Calculated properties

MnPd2Ga [Fm-3m] by rSCAN (remark: doubtful: it includes the strain energy of another functional's geometry) -> formation energy -0.6 eV/atom [lab value: formation enthalpy = -218 kJ/mol (L21)]